First-principles data

## Zn3SeS2 (Cc)
G0W0 from r²SCAN, with spin-orbit coupling where it matters, at 300 K results
hole DOS effective mass (G0W0): 0.91 m₀

## (110) Co3Fe8TiHo surface (#44)
r2SCAN results
surface formation energy: 2.21 J/m2

## SnCdCuAgSe4 (#82), temperature: 300
HSE06 results
lattice thermal cond. κ_latt ∥ c (T = 300 K, HSE06, Boltzmann eq.): 1.83 W/(m K)

## Ti4N5 (#87)
r2SCAN results
superconducting gap variation across the Fermi surface (r2SCAN, SOC-corrected where applicable): 116 %
clean-limit London penetration depth (r2SCAN, with any spin-orbit correction): 79 nm
clean-limit coherence length (r2SCAN, with any SOC correction): 22 nm
electron–phonon coupling constant times mean square phonon energy (r2SCAN, including any spin–orbit correction): 1194 meV²
α²F-weighted log-average phonon energy from r2SCAN, including any correction for SOC: 20.8 meV

## ZrAgCsTe3 (#36)
HSE06 results
calculated Eg (direct): 0.79 eV

## TaAlCa2O6 (#14)
HSE06 results
calculated Eg (direct): 5.96 eV

## Hf3PSe3 (#214)
Meep, on r²SCAN+rVV10 with the gap of HSE06 results
wire-grid extinction ratio (ER) at λ = 193 nm: 28.7 dB
transmission of the wire grid at 193 nm: 28 %

## MgNiIn4 (I4/mcm)
r²SCAN+rVV10 results
Ep,mid/Ep,max of the three principal plasma energies: 0.70
solar absorptivity of a planar surface: 29 %
light transmittance τv of a layer of thickness 10 nm under daylight illumination: 12 %
−ε1/ε2 at 633 nm: 0.31
optical reflectance for 633 nm light: 70 %
polarised reflectance contrast ΔR at 633 nm: 8 points

## SnCd2SiP4 (#82)
G0W0 from r²SCAN results
G0W0 Fermi surface complexity factor for electrons: 0.9
smallest principal electron effective mass (G₀W₀): 0.14 m₀
G₀W₀ conduction-band effective mass in the heavy-mass direction: 0.20 m₀
assured Nv*K* for electrons from one-shot GW: 0.9
assured m*_DOS,e (G₀W₀): 0.15 m₀

## ScCrBr6 (P-31c)
r²SCAN+U+rVV10 results
volumetric mass density: 4.20 g cm⁻³
decomposition energy ΔEd (compound minus competing phases): 12 meV per atom

## (100) wurtzite-derived Zn2SbN3 surface
r2SCAN results
E_vac − E_VBM: 5.79 eV

## Ag5InSn (C2/c)
r2SCAN results
volumetric mass density: 9.54 g cm⁻³
decomposition energy ΔEd (compound minus competing phases): 42 meV per atom
cohesion energy: 2.85 eV per atom
DOS at the Fermi level: 0.27 per eV per atom

## SnZr4Si3 (#11)
r2SCAN results
rigidity modulus: 78 GPa
modulus of elasticity: 197 GPa

## WSbAsO6 (Amm2)
HSE06 results
calculated electronic band gap: 3.56 eV

## V2Al4O9 (#165)
Meep, on r²SCAN+U with the gap of HSE06 results
wire-grid extinction ratio (ER) at λ = 193 nm: 6.3 dB
transmission of the wire grid at 193 nm: 67 %

## Ag2SO4 (#227)
r2SCAN results
magnetic moment: 0.00 μB per atom